Simulation summary

| compound | functional | remark | thermochemical threshold at 0 K [eV] |
|---|---|---|---|
| the gas-phase dissociative ionization e⁻ + Si(O)Me → SiO⁺ + CH3 + 2 e⁻ | r²SCAN-D4//ωB97X-D3(BJ) | not checked against measurements | 12.43 |
| gas-phase dissociative electron attachment e⁻ + Ga(MeCp)Me → Ga(MeCp) + CH3⁻ | PBE0-D3(BJ)//ωB97X-D3(BJ) | not checked against measurements | 0.42 |